Calculated properties

When a neutral Ag monovacancy in Al9Ag2Ti (P4/mmm, #123) (48 atoms per supercell) is calculated with HISS, the density of states within about 0.4 eV of the Fermi level is 0.319 states/eV per atom.
When the (001) surface of InKS (Cmcm, #63) (6.0 Å slab) is calculated with HSE06, the ionization energy is 4.2 eV.
When Pd2AsTe (P21/c) is calculated with PET-OMat-S (machine-learned potential), the shear modulus (Hill average) is 24.61 GPa, the Young's modulus (Hill average) is 67.37 GPa, the Poisson's ratio (Hill average) is 0.369, the longitudinal speed of sound in a polycrystal is 3.695 km/s, the transverse speed of sound in a polycrystal is 1.686 km/s and the elastic Debye temperature is 208.7 K.
We ran r2SCAN on a neutral Pt monovacancy in GaPt2Ti3 (P4/mmm, #123) (24 atoms per supercell) and found that its density of states within about 0.4 eV of the Fermi level is 0.944 states/eV per atom.
When Sb substituting for Mg in Mg6TiO8 (Fm-3m) (1 in 24) is calculated with HSE06 (remark: doubtful), the net spin moment of the cell is 1 μB.
When CdAg2GeTe4 (I-42m, #121) is calculated with PBEsol, the theoretical gap between filled and empty levels is 0.000 eV.
When a substitutional Hf impurity at the Nb site in Mo5Nb2Ta (I4/mmm, #139) (1 out of 8) is calculated with r²SCAN+SOC, the density of states within about 0.4 eV of the Fermi level is 0.589 states/eV per atom.
We ran HSE06 on a substitutional Sn impurity at the W site in hP12-tungsten diboride (P6_3/mmc, #194) (1 out of 16) and found that its density of states within about 0.4 eV of the Fermi level is 0.233 states/eV per atom.
When a neutral W monovacancy in WBe12 (I4/mmm, #139) (52 atoms per supercell) is calculated with PBEsol, the density of states within about 0.4 eV of the Fermi level is 0.167 states/eV per atom.
We ran r2SCAN on a neutral Si antisite on the Bi site in a sheet of SiBiTe3 (30-atom supercell, elemental reference states) and found that its formation energy is 1.6 eV.
We ran r2SCAN on the (100) surface of NiFe2As (I-4, #82) (9.1 Å slab) and found that its magnetic moment is 1.4 μB per atom.
When a substitutional Sb impurity at the P site (next to 3 B) in Al2B3P4As (R3m, #160) (1 out of 16) is calculated with r2SCAN, the lattice constant a is 3.523 Å, the lattice constant c is 44.15 Å, the mean distance from the doped site to its 3 nearest neighbours is 2.284 Å and the change in volume per atom is 2.114 %.